Computed values

Ir₇Sc₄Ge₆ (Im3̄m) by MS-B86bl => density of states within about 0.4 eV of the Fermi level 0.390 states/eV per atom
BiIn₃Te₄ (I4/mmm), (1 0 0) facet, thickness t = 12.5 Å by DFT (r2SCAN) => work function 4.35 eV
AgAuZr₄ (P4/mmm), (1 1 0) facet, thickness t = 6.9 Å by DFT (PBEsol) => work function 3.81 eV
AlCuF₆ (R3̄), (112̄0) facet, thickness t = 4.8 Å by hybrid DFT (HSE06) => calculated smallest direct gap 2.445 eV, largest spin moment on one atom 0.003 μB
Au5Zn2Al2 (C2/m), (010) surface, 4.4 Å film by GAM => calculated band gap 0.00 eV
Ag₂MgSiS₄ (I4̄2m) by r2SCAN+D3(BJ) => volume 21.3 Å³ per atom
Cu₂NiCo (R3̄m), (112̄0) facet, thickness t = 7.4 Å by DFT (PBEsol) => net magnetic moment 0.51 μB per atom
Al₃ScHf (C2) by vdW-DF3-opt2 => density of states within about 0.4 eV of the Fermi level 0.670 states/eV per atom